Calculated properties

| compound | case | functional | remark | average ICOHP of the Br-Al bonds for added Br coordinated to 1 Al [eV] | mean ICOBI per Br–Al bond, added Br with 1 Al neighbours |
|---|---|---|---|---|---|
| AlN(10-10), with one NH2 on each top Al and one H on each top N, after replacing 4.3 NH2 per nm² by Br | 0.93 nm² cell | r²SCAN+rVV10 | from a provisional projection | -6.02 | 0.77 |